DFT results

We ran PBEsol+U+V (U and V by linear response) on dolomite-type MnSn(BO3)2 and found that its largest moment of an atom by PBEsol+U+V is 4.33 μB.
When Mg3Mn2VO6 (space group C2, monoclinic) (element: V) is calculated with PBEsol+U+V (U and V by linear response), the largest moment of an atom by PBEsol+U+V is 4.21 μB.
We ran PBEsol+U+V (U and V by linear response) on K2NiMnCl6 (space group P21/c) (element: Ni) and found that its largest moment of an atom by PBEsol+U+V is 4.45 μB.
When CaMnSi2O6 (space group C2, monoclinic) (element: Mn) is calculated with PBEsol+U+V (U and V by linear response), the largest moment of an atom by PBEsol+U+V is 4.23 μB.
We ran PBEsol+U+V (U and V by linear response) on LiFeO2 (space group P41212, tetragonal) (element: Fe) and found that its largest moment of an atom by PBEsol+U+V is 3.62 μB.
We ran PBEsol+U+V (U and V by linear response) on SrCoO2 (space group Cmcm, orthorhombic) (element: Co) and found that its largest moment of an atom by PBEsol+U+V is 2.42 μB.
We ran PBEsol+U+V (U and V by linear response) on MnO2 (space group I4/m) (element: Mn) and found that its largest moment of an atom by PBEsol+U+V is 2.75 μB.
We ran PBEsol+U+V (U and V by linear response) on SrMnCl4 (space group I41/a) (element: Mn) and found that its largest moment of an atom by PBEsol+U+V is 4.39 μB.
When Cs3CoF6 (space group I4/m, tetragonal) (element: Co) is calculated with PBEsol+U+V (U and V by linear response), the largest moment of an atom by PBEsol+U+V is 3.04 μB.
We ran PBEsol+U+V (U and V by linear response) on CoSiF6 (space group P312) and found that its largest moment of an atom by PBEsol+U+V is 2.66 μB.
We ran PBEsol+U+V (U and V by linear response) on LiMnFe2O4 (space group P-1, triclinic) (element: Fe) and found that its largest moment of an atom by PBEsol+U+V is 4.19 μB.
When Ag2TiF7 (space group P21) (element: Ag) is calculated with PBEsol+U+V (U and V by linear response), the largest moment of an atom by PBEsol+U+V is 0.54 μB.
When BaCoIO6 (space group P312) (element: Co) is calculated with PBEsol+U+V (U and V by linear response), the largest moment of an atom by PBEsol+U+V is 0.00 μB.
When CuMn2F6 (space group C2/m, monoclinic) (element: Cu) is calculated with PBEsol+U+V (U and V by linear response), the largest moment of an atom by PBEsol+U+V is 4.18 μB.
We ran PBEsol+U+V (U and V by linear response) on FeOCl2 (space group P1, triclinic) (element: Fe) and found that its largest moment of an atom by PBEsol+U+V is 3.83 μB.
When CuMnF4 (space group C2/m) (element: Mn) is calculated with PBEsol+U+V (U and V by linear response), the largest moment of an atom by PBEsol+U+V is 4.14 μB.
We ran PBEsol+U+V (U and V by linear response) on B1 MnO (element: Mn) and found that its largest moment of an atom by PBEsol+U+V is 4.26 μB.
When MnRuO4 (space group I41/a) (element: Ru) is calculated with PBEsol+U+V (U and V by linear response), the largest moment of an atom by PBEsol+U+V is 2.80 μB.
We ran PBEsol+U+V (U and V by linear response) on BaMnO2 (space group P21/c, monoclinic) (element: Mn) and found that its largest moment of an atom by PBEsol+U+V is 3.93 μB.
We ran PBEsol+U+V (U and V by linear response) on TlSr2MnO5 (space group Ima2, orthorhombic) (element: Mn) and found that its largest moment of an atom by PBEsol+U+V is 3.21 μB.
We ran PBEsol+U+V (U and V by linear response) on HgZnCrCl4 (space group I-4, tetragonal) (element: Cr) and found that its largest moment of an atom by PBEsol+U+V is 3.43 μB.
When MnSO4 (space group Cmcm, orthorhombic) is calculated with PBEsol+U+V (U and V by linear response), the largest moment of an atom by PBEsol+U+V is 4.24 μB.
We ran PBEsol+U+V (U and V by linear response) on Na3Li4Cu2Cl11 (space group P-1) (element: Cu) and found that its largest moment of an atom by PBEsol+U+V is 0.58 μB.
When CsNiO2 (space group I-42d) (element: Ni) is calculated with PBEsol+U+V (U and V by linear response), the largest moment of an atom by PBEsol+U+V is 1.78 μB.